| compound | space group | case | theory | remark | result |
|---|---|---|---|---|---|
| Cs2MoF6 | P-3m1 | neutral Cs vacancy, 27-atom cell | r2SCAN meta-GGA | - | average outward displacement of the defect's nearest neighbors 0.049 Å; largest displacement of a host atom 0.138 Å |
| WInO4 | #88 | - | CHGNet 0.3.0 (machine-learned potential) | - | single-crystal elastic constant C44 43.07 GPa; maximum phonon frequency at Γ (simulation cell) 612.7 cm^-1; Poisson's ratio (Voigt–Reuss–Hill average) 0.360 |
| ScCuSe2 | #156 | - | HSE06 hybrid DFT | - | calculated band gap 1.6 eV |
| LaTiGe | #129 | (100) surface, 8.2 Å thick film | r2SCAN meta-GGA | doubtful: it includes the strain energy of another functional's geometry | γ_surf 1.2 J m⁻² |
| W2V2S7Se | P3m1 | neutral V-on-W antisite (site 2 of 2), 36-atom cell, from the pure elements | HSE06+D3(BJ) | doubtful: it includes the strain energy of another functional's geometry | energy of formation 0.0 eV |
| trirutile WV2O6 | - | Mn_W, 1/4 substitution | r2SCAN meta-GGA | - | lattice parameter a 4.592 Å; cell length c 8.846 Å; average bond length at the dopant site (6 nearest neighbors) 2.042 Å; per-atom volume change ΔV/V0 -1.445 % |
| PtCu3Al | R3m | neutral Cu vacancy (next to 3 Al and 9 Cu), 35-atom cell, from the pure elements | GGA-PBEsol | - | energy of formation 1.3 eV |
| In3GaP3As | Amm2 | neutral P vacancy (next to 4 In), 32-atom cell | r2SCAN meta-GGA | doubtful | total magnetization of the cell 0.444 Bohr magnetons; highest spin magnetic moment among all atomic sites 0.048 Bohr magnetons |